With r2SCAN+U, we obtain for CrMnLiO₄ (Imma) a Li-site V_zz of 0.029 ×10²¹ V/m², an electric field gradient asymmetry η at the lithium nucleus of 0.52, an abs(C_Q) for Li of 0.028 MHz, a maximum lithium nuclear quadrupole resonance (NQR) frequency of 0.014 MHz, a Mn-site V_zz of -2.96 ×10²¹ V/m² and an electric field gradient asymmetry η at the manganese nucleus of 0.62. Calculations on SnNp₃K₂S₈ (R3m) with r2SCAN+rVV10 shifted to the HSE06 gap yield a calculated blueshift of the absorption onset from the bandgap of 0.01 eV, a direct optical absorption onset E_onset at 10 μm⁻¹ of 2.40 eV, a direct absorption coefficient at 589 nm of 3.8 per μm and a photovoltaic efficiency limit of a 0.5 μm film from direct optical transitions of 22.7 %. Calculations on Ca2MnCu3As4 (P-4m2) with DFT (r2SCAN) yield a K_0 of 81 GPa. With DFT (r2SCAN), we obtain for RbCoZrS3 (P21/m) a number of electrons in occupied 4p states per Rb atom of 6.0, an occupied Rb 4p band center relative to the valence band maximum of -11.67 eV, a number of electrons in occupied 3d states per Co atom of 7.7, an occupied Co 3d band center relative to the valence band maximum of -2.27 eV, a number of electrons in occupied 4d states per Zr atom of 2.7 and a number of electrons in occupied 3p states per S atom of 4.8.